Computed values

PET-OMat-S (machine-learned potential) predicts that Hf₄NiGaN₂ (P6̄m2, #187) has a lowest optical phonon frequency at Γ (imaginary shown as negative) of 51.28 1/cm.
HSE06 predicts that LiTiRhSn (F-43m) has a calculated lowest direct band-gap energy E_dir of 2.130 eV.